IrSn2 (Fm-3m), Sb substituting for Sn, 1 in 16 by HSE -> electronic density of states near the Fermi level (within about 0.4 eV) 0.334 states/eV per atom
LiLuTe2 (P-3m1) by LDA -> calculated VBM–CBM gap 0.86 eV
HfTiMoSi6 (P2), Sc substituting for Ti, 1 in 4 by HSE -> electronic density of states near the Fermi level (within about 0.4 eV) 0.226 states/eV per atom
ordered Hf₀.₅Ti₀.₅N (P6₃/mmc), (11-20) facet, slab thickness = 4.6 Å by mBEEF -> electronic density of states near the Fermi level (within about 0.2 eV) 0.564 states/eV per atom
MnP-type platinum monogermanide (Pnma), (110) facet, slab thickness = 9.4 Å by WC (remark: doubtful: it includes the strain energy of another functional's geometry) -> surface energy 1.55 J m-2
AgPt₃Ca₄ (R-3m) by GGA-PBEsol -> electronic density of states near the Fermi level (within about 0.2 eV) 0.262 states/eV per atom, Hill-averaged shear modulus G_H 30.27 GPa, Young's modulus (Voigt–Reuss–Hill average) 79.43 GPa, elastic modulus C11 114.1 GPa, elastic modulus C12 52.03 GPa, elastic modulus C13 45.22 GPa
Co₄ScSb₂ (P4₂/mnm) by GGA-PBEsol -> magnetic moment 0.43 μB per atom
AgC4N3 (Ima2), Pt substituting for Ag, 1 in 6 by vdW-DF-cx (remark: doubtful: it includes the strain energy of another functional's geometry) -> substitution energy E_sub 1.14 eV
pyrite-type PdN2 (Pa-3) by HSE -> calculated largest eigenvalue gap in the neighborhood of the Fermi level 0.905 eV, calculated energy of the lowest unoccupied state relative to the highest occupied state 0.905 eV
aluminum antimonide (P4₂/mnm), (100) facet, slab thickness = 7.5 Å by HISS+SOC -> valence band maximum below the vacuum level 4.92 eV; vs measured: AlSb (phase not stated): ionisation energy 5.22 eV (photothreshold)
NbAgCs₂S₄ (Fddd), (010) facet, slab thickness = 17.6 Å by HSE -> average nearest-neighbor distance ⟨d_NN⟩ 2.618 Å, separation of the film's two opposite outermost atomic planes 16.66 Å, minimum nearest-neighbour distance 2.264 Å
IrPtNi4Al6 (P1) by HSE -> electronic density of states near the Fermi level (within about 0.4 eV) 0.258 states/eV per atom
In₄ZrSc₅ (P4/mmm), point defect In_Sc× (site 3 of 3), relative to the pure elements, supercell of 40 atoms by r²SCAN -> defect formation enthalpy ΔH_f -0.15 eV
indium niobate (P2/c), point defect Lu_Nb, substituted fraction x = 1/4 by HSE -> substitution energy E_sub 4.06 eV
Ti2Ni3Cu (P-3m1), (11-20) surface, 8.3 Å film by optB86b-vdW (remark: doubtful: it includes the strain energy of another functional's geometry) -> surface energy 2.09 J m-2
ordered MgMo₀.₇₅W₀.₂₅N₂ (Imm2) by GGA-PBEsol -> CBM effective mass 0.59 m_e